{"compound": "a-InGaZnO4 at a low density of 4.75 g/cm³", "system": "In atom (neighbours O at 2.13, 2.14, 2.17 and 2.33 Å; H at 1.74 Å; nearest metal Zn at 2.87 Å; 1.74 Å from the defect) at interstitial H (charge -1; as H on metal; nearest metals In at 1.7 Å, In at 3.0 Å, Ga at 3.2 Å, In at 3.3 Å and Zn at 3.6 Å)", "method": "HSE06 ΔSCF on r2SCAN geometries", "remark": "not checked against measurements; a learned potential made the glass; usually not the lowest form at this charge; without the cell's charged background, about 0.2 eV higher per unit of positive charge", "XPS chemical shift ΔEb of the In 3d level relative to its mean in the defect-free film [eV]": -0.42}